Calculated properties

Sc₂OsSi₂ (Pbam) by r2SCAN -> formation energy -0.87 eV per atom
Sr₆Ti₂V₃O₁₆ (I4/mmm) by SCAN -> formation energy -3.22 eV per atom
Zr₅Bi₃S (P6₃/mcm) by r2SCAN+rVV10 -> formation energy -0.81 eV per atom
Ba₃Ti₂O₇ (I4/mmm) by r2SCAN+U+rVV10 -> formation energy -3.38 eV per atom